Simulation summary

tetragonal Lu₅FeAg₄ (P4/mmm, #123)
functional: HSE
remark: doubtful
V/N: 23 A^3/atom

Fe3Si (Fm-3m)
functional: GGA-PBEsol
unit-cell edge length a: 5.529 Å
crystallographic density D_x: 7.689 g/cm^3
⟨d_NN⟩: 2.394 Å
shortest Si–neighbor distance in the first coordination shell: 2.394 Å
d_max from Si to its first coordination shell: 2.394 Å
expt.: a = 5.65 Å (D0_3, powder XRD), density 7.25 g/cm³ (D0_3, from lattice parameters)

monoclinic Ru₃Ni₂Al₅ (P2/m, #10), -0.75% biaxial strain in the (001) plane
functional: r²SCAN
N(E) within ~0.2 eV of E_F: 0.210 states/eV per atom
elastic strain energy: 1.807 meV per atom
half-trace of the in-plane stress tensor (compression negative): -2.957 GPa

monoclinic Y₄CoIrPd (P2/m, #10)
functional: HSEsol+SOC
calculated band gap E_g: 0.0 eV

monoclinic Cu₂Si₂PBi₃ (C2, #5)
functional: GGA-PBEsol
V/N: 25 A^3/atom

SrCaB4C4 (P4/mcc)
functional: GGA-PBEsol
electron effective mass m*: 0.64 m0

MnRu5Sn6 (C2/m)
functional: r²SCAN
formation enthalpy: -0.1 eV/atom

Ge₂SeTe, 2D sheet
functional: HSE12
calculated band gap E_g: 1.0 eV

rhombohedral La₂Fe₁₇ (R-3m, #166)
functional: MACE-MPA-0 (machine-learned potential)
single-crystal elastic constant C44: 52.03 GPa
Poisson's ratio (Hill): 0.309
longitudinal sound velocity v_l (polycrystalline): 4.942 km s⁻¹
v_t (polycrystal): 2.598 km s⁻¹
θ_D^el: 356.6 K

tetragonal Ti₂Rh (I4/mmm, #139)
functional: PBEsol+DMFT
largest persistent d-electron local moment in the paramagnet: 0.060 μ_B
maximum short-time (τ = 0) d-shell moment: 1.623 μ_B
quasiparticle mass enhancement: 1.149

monoclinic C₁₀H₂₄N₂NiO₆ (C2, #5), at 3 GPa
functional: HISS
maximum atom-resolved spin moment: 1.756 μ_B

Sc4In3S (Cmmm)
functional: PET-OMAD-S (machine-learned potential)
remark: without LO-TO splitting
top zone-centre optical mode: 337 cm-1

rhombohedral MoGaO₂ (R-3m, #166)
functional: HSE
calculated band gap E_g: 0.0 eV

B2 ruthenium aluminide (Pm-3m, #221)
functional: GGA-PBEsol
N(E) within ~0.2 eV of E_F: 0.774 states/eV per atom
mean carrier speed at the Fermi energy: 5.688 10⁵ m/s

tetragonal Cd₂OSe (P4/nmm, #129)
functional: BEEF-vdW
formation enthalpy: -0.7 eV/atom

tetragonal Ba₂CuF₆ (I4/mmm, #139)
functional: r²SCAN
net spin moment: 0.1 μB/atom

TaNi6Sb (P4/mmm)
functional: WC
remark: doubtful: it includes the strain energy of another functional's geometry
formation enthalpy: -0.2 eV/atom

trigonal MgHgBeS₃ (P3m1, #156)
functional: PET-MAD-S 1.6+D3(BJ) (machine-learned potential)
remark: without LO-TO splitting
top zone-centre optical mode: 638 cm-1

tetragonal CoAu₃ (I4/mmm, #139)
functional: HSE
remark: not the ground state
net spin moment: 0.6 μB/atom

orthorhombic thallium lead iodide (TlPbI₃) (Pnma, #62)
functional: GGA-PBEsol
formation enthalpy: -0.8 eV/atom

orthorhombic TaNbIr (Fmmm, #69)
functional: GGA-PBEsol
θ_D^el: 302.1 K

Pb6SSe3Te2 (P3m1)
functional: LDA
calculated lowest direct bandgap: 0.410 eV

trigonal Mg₃SiS₂F₆ (P-3m1, #164)
functional: MS0
remark: doubtful: it includes the strain energy of another functional's geometry
formation enthalpy: -2.5 eV/atom

orthorhombic Cs₂Na₂NiPdSe₄ (Pmm2, #25)
functional: GGA-PBEsol
formation enthalpy: -0.7 eV/atom